Compound & System & Theory & Remark & Minimum Cl-Sn distance between adsorbate Cl and surface Sn [Å] & Maximum adsorption-induced Si–Cl bond length change [Å] & Maximum adsorption-induced Si–C bond length change [Å] \\
\hline
SiMe3Cl adsorbed on bare rutile SnO2(110) & molecular adsorption, coverage 0.78 nm⁻² & r2SCAN+rVV10 & at best metastable, as a reacted form is lower in r2SCAN+rVV10 & 2.69 & 0.071 & -0.017 \\